Rb2InCrI6 [I4/m]
functional: HSE06
theoretical band gap: 0.27 eV